Formula; Space group; Case; Method; Remark; Result
AlGeTaO6; P42nm; uniaxial strain ∥ [001]: +3%; DFT (PBEsol); -; mean electron mass 0.69 electron masses
Hf3Pt2FeAl3; P-62m; -; optB88-vdW; doubtful; density of states within about 0.2 eV of the Fermi level 0.519 states/eV per atom
lithium gallium nitride (Li3GaN2); Ia-3; ε_biax = -3% in the (110) plane; DFT (r2SCAN); without LO-TO splitting; top optical phonon 807 cm⁻¹
Y2TiCu6; P6/mmm; -; r2SCAN+D3(BJ)-ATM+SOC; -; volume 16 Å³ per atom
La2PbTiO6; R3; -; DFT (r2SCAN); -; energy of formation -3.1 eV per atom
PdTl6; P4/mmm; -; HSE12s+SOC; -; density of states within about 0.2 eV of the Fermi level 0.385 states/eV per atom
GeSi4C4Sn; I-4; -; DFT (r2SCAN); -; mean electron mass 0.29 electron masses
Pt3Pd2Cu; P-3m1; at a pressure of 9 GPa; vdW-DF3-opt2; -; density of states within about 0.2 eV of the Fermi level 1.475 states/eV per atom